Simulation summary

| compound | symmetry | method | remark | result |
|---|---|---|---|---|
| Ta3Ru4Zn | P4/mmm | DFT-r2SCAN | - | resistivity–mean free path product along the worst axis 20.2 ×10⁻¹⁶ Ω m² |
| CaFeZr2N4 | Cmcm | DFT-r2SCAN | - | per-atom electron population of the occupied Fe(3d) states 6.2; barycentre of the filled part of the Fe 3d band referenced to the Fermi energy -3.96 eV; per-atom electron population of the occupied Zr(4d) states 2.2; barycentre of the filled part of the Zr 4d band referenced to the Fermi energy -4.15 eV; per-atom electron population of the occupied N(2p) states 4.3; barycentre of the filled part of the N 2p band referenced to the Fermi energy -4.17 eV |
| VRh3Zn2 | Cmmm | DFT-r2SCAN | - | imaginary part of the interband dielectric function at 0.5 eV 54; imaginary part of the interband dielectric function at 0.75 eV 37; imaginary part of the interband dielectric function at 1 eV 34; imaginary part of the interband dielectric function at 1.25 eV 27; imaginary part of the interband dielectric function at 1.5 eV 28; imaginary part of the interband dielectric function at 2 eV 33 |
| La4BiTeS2 | Imma | r2SCAN+rVV10 | - | cell volume per atom 29.9 Å³/atom |
| MoCoIr2 | Ama2 | DFT-r2SCAN | - | DOS at the Fermi level 0.52 per eV per atom |
| NiRhPt2 | P4/mmm | DFT-r2SCAN | - | real relative permittivity (n² − k²) at 633 nm -20; imaginary dielectric function ε_2(633 nm) 27 |
| PrGdZn2As2O2 | P4mm | DFT-r2SCAN | - | energy separation to the next valence band of the same spin 0.00 eV |
| V2Pd8Al | C2/m | DFT-r2SCAN | - | V-site V_zz 1.60 ×10²¹ V/m²; η of the EFG at V 0.61; V NQCC (absolute value) 2.01 MHz; highest ν_NQR(V) 0.414 MHz; Al-site V_zz -1.03 ×10²¹ V/m²; η of the EFG at Al 0.22 |
| TlBr2F | C2/m | r2SCAN+rVV10 | - | pressure derivative of the band gap -219 meV/GPa; computed volume deformation potential of the band gap a_V 2.23 eV; computed direct-gap volume deformation potential a_V 1.78 eV; bulk modulus B 10.2 GPa |
| Mn5Si2 | P41212 | DFT-r2SCAN | metallic, and in good metals electrons carry most of the heat | B/G 1.21; longitudinal speed of sound 5.65 km s⁻¹; transverse elastic wave velocity v_t 3.54 km s⁻¹; mean sound speed 3.90 km s⁻¹; T_Debye 497 K; minimum lattice thermal conductivity 1.3 W/(m·K) |
| BiSnSbO6 | P312 | DFT-r2SCAN | - | ΔE_hull 30 meV per atom; energy of cohesion 4.40 eV/atom; ρ 7.34 g/cm3; ΔH_f (incl. SOC) -1.535 eV/atom |
| Mg5Ag4Ga | P4/mmm | DFT-r2SCAN | - | single-crystal elastic constant C11 77.4 GPa; single-crystal elastic constant C12 64.2 GPa; single-crystal elastic constant C13 59.6 GPa; single-crystal elastic constant C33 80.4 GPa; single-crystal elastic constant C44 53.6 GPa; single-crystal elastic constant C66 48.4 GPa |
| YbAuSb | P63mc | DFT-r2SCAN | - | resistivity–mean free path product along the worst axis 185 ×10⁻¹⁶ Ω m² |
| NiRuF5 | C2/c | r2SCAN+U | - | cell volume per atom 13.7 Å³/atom |
| KVO2(HPO4) | Pbca | DFT-r2SCAN | - | B/G 1.95; longitudinal speed of sound 4.35 km s⁻¹; transverse elastic wave velocity v_t 2.40 km s⁻¹; mean sound speed 2.67 km s⁻¹; T_Debye 338 K; minimum lattice thermal conductivity 0.92 W/(m·K) |
| Zr6FeZn2 | P-62m | DFT-r2SCAN | - | R at λ = 450 nm 55 %; R at λ = 550 nm 55 %; R at λ = 633 nm 55 %; R at λ = 650 nm 55 % |